Computed values

orthorhombic CoAsS (space group Pmn2$_{1}$), point defect $\mathrm{O_{S}}$, site fraction 1/8; GGA-PBEsol; substitution energy 0.1 eV
trigonal AsP (space group P3m1); rVV10; density of states within about 0.4 eV of the Fermi level 0.151 states/eV per atom
ErTl (space group Pm-3m); PBEsol+SOC; theoretical band gap 0.0 eV
monoclinic LiLaC$_{2}$O$_{6}$ (space group C2/c), neutral point defect $\mathrm{O_{i}}$, vs. pure elements, 40 atoms/cell; MACE-MPA-0 (machine-learned potential); formation energy 1.3 eV
triclinic ordered Cs$_{0.5}$Rb$_{0.5}$Se$_{3}$ (space group P1); MS-B86bl (remark: doubtful: it includes the strain energy of another functional's geometry); formation energy -0.5 eV per atom
Sc2In2S (space group R-3m), (11-20) surface, 3.5 Å film; HSE; theoretical band gap 0.0 eV
tetragonal TiNiGe$_{2}$ (space group P4/nmm), (100) slab, film thickness 11.0 Å; HISS; density of states within about 0.2 eV of the Fermi level 0.418 states/eV per atom
trigonal Y$_{3}$Ir$_{2}$AgIn$_{3}$ (space group P31m), point defect $\mathrm{Zn_{Ir}}$, site fraction 1/6; HSE; density of states within about 0.4 eV of the Fermi level 0.436 states/eV per atom
ScMnO3 (space group P21/c), S substituting for O (site 1 of 3), 1 in 24; r2SCAN+rVV10 (remark: not the ground state); theoretical widest gap near the Fermi level 0.871 eV; theoretical gap between filled and empty levels 0.871 eV
TaPd (space group P4/nmm), (100) surface, 6.6 Å film; WC (remark: doubtful: it includes the strain energy of another functional's geometry); surface energy 2.9 J/m²
Al7As4Sb3 (space group Cm), neutral As-on-Sb antisite (site 3 of 3), 28-atom cell, from the pure elements; HSE; formation energy -0.7 eV
V5Se4 (space group I4/m), Ag substituting for V (12-fold site), 1 in 15; GGA-PBEsol; substitution energy 2.5 eV
hexagonal Mg$_{3}$RuPd$_{2}$Sn$_{3}$ (space group P-62m), point defect $\mathrm{Ge_{Sn}}$, site fraction 1/9; HSE; substitution energy 0.1 eV
marcasite FeS$_{2}$, (100) slab, film thickness 8.8 Å; rSCAN (remark: doubtful); work function 4.8 eV
tetragonal MgCoNi$_{2}$C (space group P4/mmm), neutral point defect $\mathrm{V_{Co}}$, supercell of 30 atoms; BEEF-vdW; density of states within about 0.4 eV of the Fermi level 0.618 states/eV per atom
rhombohedral Ba$_{2}$IrCu (space group R3m), neutral point defect $\mathrm{V_{Cu}}$, vs. pure elements, 28 atoms/cell; GGA-PBEsol; formation energy 0.9 eV
trigonal As$_{2}$Se$_{3}$ (space group P-3m1), sheet, layer number N = 1; rVV10; hole mass (harmonic mean over directions) 0.555 m_e
chalcopyrite CuGaTe$_{2}$, point defect $\mathrm{Bi_{Cu}}$, site fraction 1/8; r²SCAN (remark: doubtful); substitution energy 3.0 eV
Pt3Ni5 (space group R3m), (11-20) surface, 5.3 Å film; GGA-PBEsol; surface energy 2.4 J/m²
orthorhombic TiNi (space group Immm); r²SCAN; lattice constant a 3.150 Å; lattice constant b 3.883 Å; lattice constant c 13.37 Å; density 6.491 g/cm³; mean distance to the nearest neighbour 2.454 Å; mean distance from Ni to its 11 nearest neighbours 2.658 Å; vs experiment: TiNi (phase not stated): density = 6.5 g/cm³ (shape-memory alloy)
tetragonal Ti$_{4}$FePd$_{3}$ (space group P4/mmm), (110) slab, film thickness 8.0 Å; DFT-LDA (remark: doubtful: it includes the strain energy of another functional's geometry); surface energy 2.4 J/m²
triclinic Ti$_{2}$HgCl$_{4}$ (space group P-1); PBEsol+DMFT; largest lasting moment of a d shell in the paramagnet 0.199 μB; largest instantaneous moment of a d shell 1.571 μB
tetragonal Cu$_{2}$AlBSe$_{4}$ (space group I-4), (100) slab, film thickness 8.1 Å; r²SCAN (remark: doubtful: the cells may differ in a second way, such as a distortion that only some of them made, so their differences needn't come from the stated change); theoretical smallest direct gap 1.711 eV
Hf2TiCu4Si4 (space group C2/m), neutral Si vacancy (next to 6 Cu, 2 Hf and 1 Ti), 33-atom cell; r2SCAN+SOC; density of states within about 0.4 eV of the Fermi level 0.447 states/eV per atom